First-principles data

- CuBa2O2Te in P4/mmm: GGA-PBE D(E) averaged from about 0.4 eV below to about 0.4 eV above E_F 0.299 states/eV per atom
- MoPtSe3Te in P3m1: LDA D(E) averaged from about 0.4 eV below to about 0.4 eV above E_F 0.479 states/eV per atom
- Zr5Al2C3 in C2/m, B substituting for C (site 1 of 2), 1 in 9: RPBE D(E) averaged from about 0.4 eV below to about 0.4 eV above E_F 0.371 states/eV per atom
- NbTiC2 in R-3m, Ta incorporated on the Ti sublattice, 1 in 7: GGA-PBE D(E) averaged from about 0.4 eV below to about 0.4 eV above E_F 0.325 states/eV per atom
- MoNbN2 in P3m1: r²SCAN D(E) averaged from about 0.4 eV below to about 0.4 eV above E_F 0.319 states/eV per atom
- MoTaS4 in P-6m2, P incorporated on the S sublattice (next to 3 Mo), 1 in 36: LDA D(E) averaged from about 0.4 eV below to about 0.4 eV above E_F 0.379 states/eV per atom
- In3Ag7 in P3m1, Sn incorporated on the In sublattice (site 3 of 3), 16.7% Sn: PBE+D3(BJ) D(E) averaged from about 0.4 eV below to about 0.4 eV above E_F 0.320 states/eV per atom
- GaInNAs in R3m, neutral N monovacancy, 28-atom cell: RPBE (remark: doubtful) D(E) averaged from about 0.4 eV below to about 0.4 eV above E_F 0.186 states/eV per atom
- tetratantalum hafnium pentacarbide in C2/m, neutral C monovacancy (next to 2 Hf and 4 Ta), 30-atom cell: GGA-PBEsol D(E) averaged from about 0.4 eV below to about 0.4 eV above E_F 0.299 states/eV per atom
- Pt5S3Se7 in P3m1, As incorporated on the Se sublattice (site 6 of 7), 1 in 21: rev-vdW-DF2 D(E) averaged from about 0.4 eV below to about 0.4 eV above E_F 0.252 states/eV per atom
- Ru2Cl3Br3 in Pm, neutral Cl monovacancy (site 4 of 6), 32-atom cell: GGA-PBE (remark: doubtful) D(E) averaged from about 0.4 eV below to about 0.4 eV above E_F 0.637 states/eV per atom
- GaAlNAs in Pmm2: revPBE+D3(BJ) (remark: doubtful) D(E) averaged from about 0.4 eV below to about 0.4 eV above E_F 0.127 states/eV per atom
- Ti2Zr3Si3 in P63/mcm, W incorporated on the Zr sublattice, 1 in 12: GGA-PBE D(E) averaged from about 0.4 eV below to about 0.4 eV above E_F 0.647 states/eV per atom
- niobium(III) nitride in Fm-3m: AM05 D(E) averaged from about 0.4 eV below to about 0.4 eV above E_F 0.460 states/eV per atom
- pyrite-type palladium disulfide: r²SCAN (remark: doubtful: the average over energy may be far from the value at the Fermi level itself, and can even change the other way) D(E) averaged from about 0.4 eV below to about 0.4 eV above E_F 0.542 states/eV per atom
- ReWO6 in Fm-3m, Ta incorporated on the W sublattice, 1 in 4: GGA-PBE (remark: doubtful) D(E) averaged from about 0.4 eV below to about 0.4 eV above E_F 0.142 states/eV per atom
- D022 vanadium trialuminide in I4/mmm: r²SCAN D(E) averaged from about 0.4 eV below to about 0.4 eV above E_F 0.203 states/eV per atom
- Re3WB8 in Cm: optB88-vdW D(E) averaged from about 0.4 eV below to about 0.4 eV above E_F 0.254 states/eV per atom
- Co3Ru3Nb2 in P-4m2, Au incorporated on the Ru sublattice (next to 4 Co, 4 Nb and 4 Ru), 8.33% Au: r²SCAN D(E) averaged from about 0.4 eV below to about 0.4 eV above E_F 0.936 states/eV per atom
- elemental lithium in P-3m1, substitutional Ag, 1 in 72: GGA-PBEsol D(E) averaged from about 0.4 eV below to about 0.4 eV above E_F 0.464 states/eV per atom
- hexagonal niobium diboride, Ti incorporated on the Nb sublattice, 1 in 8: LDA D(E) averaged from about 0.4 eV below to about 0.4 eV above E_F 0.324 states/eV per atom
- Ta2HfC3 in Immm: vdW-DF-C09 D(E) averaged from about 0.4 eV below to about 0.4 eV above E_F 0.276 states/eV per atom
- Hf2S2SeTe in P3m1: r²SCAN+rVV10 (remark: doubtful: the average over energy may be far from the value at the Fermi level itself, and can even change the other way) D(E) averaged from about 0.4 eV below to about 0.4 eV above E_F 0.198 states/eV per atom
- rutile-type ruthenia: GGA-PBEsol D(E) averaged from about 0.4 eV below to about 0.4 eV above E_F 0.685 states/eV per atom